Calculated properties

* PtCa<sub>3</sub>Sr (space group Pm-3m, No. 221): r2SCAN meta-GGA density of states within about 0.4 eV of the Fermi level 0.642 states/eV per atom
* Al<sub>7</sub>Cu (space group P4/mmm, No. 123): r²SCAN+rVV10 (remark: doubtful) density of states within about 0.4 eV of the Fermi level 0.326 states/eV per atom
* Hf2Nb2TiC5 (space group R3m), Ta substituting for Ti, 1 in 4: DFT (PBEsol) density of states within about 0.4 eV of the Fermi level 0.286 states/eV per atom
* nickel diantimonide (space group Pa-3, No. 205), neutral missing Sb atom (v<sub>Sb</sub>), 24-atom supercell: HSE06 hybrid DFT density of states within about 0.4 eV of the Fermi level 0.326 states/eV per atom